DFT results

Calculations on neutral Agᵢ in tetragonal Ag₃AlCa₂Sn₄ (#115) (30-atom supercell, referenced to the pure elements) with LDA (remark: doubtful: it includes the strain energy of another functional's geometry) yield an E_f of 0.94 eV.
With HSE06, we obtain for Pd8Sn3 (C2/m) a cell volume per atom of 16.2 Å3/atom.
Calculations on a (112̄0)-oriented surface of rhombohedral AgCu₄Pt₂ (#160) (6.7 Å thick) with PBEsol yield a surface formation energy of 1.90 J/m2.
With PBEsol, we obtain for a (010)-oriented surface of monoclinic CsF₅Rb₄ (#12) (8.0 Å thick) a surface formation energy of 0.31 J/m2.
Calculations on rhombohedral AlGaSe₃ (#161) with HSE06 yield a calculated largest eigenvalue gap in the neighborhood of the Fermi level of 0.965 eV and a calculated occupied-unoccupied gap of 0.965 eV.
Calculations on CaPb3Ag4Bi4 (Cm) with PBEsol yield a formation enthalpy of -0.10 eV atom⁻¹.
With HSE06, we obtain for hexagonal BeNaSb (#194) a calculated smallest direct gap of 2.117 eV.
With r²SCAN, we obtain for Co4BC (Fdd2) (remark: doubtful: the cell and its end members may not have kept one structure) an excess enthalpy over a mechanical mixture of Pnnm Co₂C and Pnnm Co₂B of 54.22 meV per atom.
Calculations on P(N) (next to 4 Ge) in rhombohedral Ge₅HfN₈ (#166) (1 of 16 replaced) with r²SCAN yield a lattice parameter a of 5.998 Å, a lattice parameter c of 14.95 Å, an average distance from the impurity site to the 4 nearest atoms of 2.254 Å and a lattice volume change on a per-atom basis of 4.945 %.
With r2SCAN+D4, we obtain for K(Li) in cubic CdF₆LiRb₂ (#225) (1 of 4 replaced) an average DOS within approximately ±0.4 eV of the Fermi level of 0.541 states/eV per atom.
With PET-OMat-S (machine-learned potential), we obtain for neutral V(Re) in tetragonal ReSSe (#119) (24-atom supercell, referenced to the pure elements) an E_f of 3.12 eV.
With r2SCAN+rVV10, we obtain for Ca(Na) in tetragonal CrLi₂NaO₄ (#121) (1 of 4 replaced) a substitution energy of -2.63 eV.
Calculations on tetragonal RuYZn₂ (#139) with PBEsol yield an average DOS within approximately ±0.2 eV of the Fermi level of 0.356 states/eV per atom, a mean carrier speed at the Fermi energy of 6.238 10⁵ m/s, a Hill shear modulus of 34.51 GPa, an E_Hill of 94.52 GPa, an elastic stiffness constant C11 of 155.4 GPa and an elastic stiffness constant C12 of 116.8 GPa.
With r²SCAN, we obtain for a neutral Pt-on-Ru antisite (site 2 of 4) in Ti2Ru4PtAl3 (R3m) (30-atom cell) an average outward displacement of the defect's nearest neighbors of 0.052 Å and a maximum atomic displacement in the host lattice of 0.089 Å.
Calculations on the (100) surface of Sr6MgAg (I4/mmm) (14.3 Å film) with PBEsol yield an average DOS within approximately ±0.2 eV of the Fermi level of 1.125 states/eV per atom.
Calculations on Ca(Pd) (site 2 of 3) in tetragonal PdSe (#84) (1 of 16 replaced) with PBEsol yield an average DOS within approximately ±0.4 eV of the Fermi level of 0.335 states/eV per atom.
With HSE06+D3(BJ), we obtain for a sheet of RaGa2Br6 (R3) (4 layers) (remark: doubtful) an EA of 3.26 eV.
With PBEsol+U, we obtain for Ag(Mn) in triclinic BiMnO₅V (#1) (1 of 4 replaced) a total magnetic moment per cell of 4.001 μ_B and a largest on-site spin moment of 4.634 μ_B.
With r²SCAN, we obtain for a (010)-oriented surface of monoclinic Fe₂NiPdPt₂ (#8) (7.6 Å thick) a surface formation energy of 2.16 J/m2.
Calculations on the (100) surface of YFeGe (I4/mmm) (4.0 Å film) with r²SCAN yield an average DOS within approximately ±0.2 eV of the Fermi level of 0.826 states/eV per atom, a spin polarisation of the electronic states near the Fermi level of -5.09 % and a largest on-site spin moment of 2.642 μ_B.
Calculations on Ir substituting for Al in Ti3Al (P63/mmc) (1 in 6) with r²SCAN yield a lattice parameter a of 5.712 Å, a lattice parameter c of 4.651 Å, an average distance from the impurity site to the 12 nearest atoms of 2.833 Å and a lattice volume change on a per-atom basis of -0.817 %.
With HSE06, we obtain for the (100) surface of MnNi2Zn (I4/mmm) (7.5 Å film) a largest on-site spin moment of 4.237 μ_B.
Calculations on monoclinic IrPS₃Se (#12) with HSE06+D3 yield a lattice parameter a of 11.33 Å, a unit cell dimension b of 7.406 Å, a lattice parameter c of 6.044 Å, a mass density of 5.229 g/cm^3, a mean nearest-neighbour (NN) spacing of 2.131 Å and a conventional unit-cell parameter β of 93.74 °.
Calculations on a (100)-oriented surface of orthorhombic Al₅Ni₃Ru₂ (#65) (8.1 Å thick) with PET-OMat-S (machine-learned potential) yield a surface formation energy of 1.90 J/m2.